DFT results

cubic InP in #216, I(P) defect, with the pure elements as reservoirs by r2SCAN+rVV10 with HSE06 band edges (remark: not converged with the cell's size; not checked against measurements) -> ΔH_f (E_F = E_VBM + E_g/2) 0.74 eV, ground-state defect charge for E_F − E_V = E_g/2 2 e